- the gas-phase protolysis HfI4 + (CH3)2NNH2 → Hf(CH3N(CH3)NH)I3 + HI: ωB97X-D3(BJ) reacting Hf-I bond length in reactant 1 2.64 Å, BO_Mayer(Hf–I) of the reacting bond in reactant 1 1.26, Hirshfeld charge q_Hf in reactant 1 0.39 e, separation between the H and N atoms of the second reactant's reacting bond 1.01 Å, BO_Mayer(H–N) of the reacting bond in reactant 2 0.99